First-principles data

Ga4SeTe5 in Imm2 by MN12-L -> density of states within about 0.2 eV of the Fermi level 0.432 states/eV per atom
GaIn$_2$Zn$_2$Ge in P1, No. 1, -0.8% biaxial strain in the (001) plane by HSE (remark: doubtful: this method may have relaxed the cell to another structure than the given one) -> volume 20.2 Å³ per atom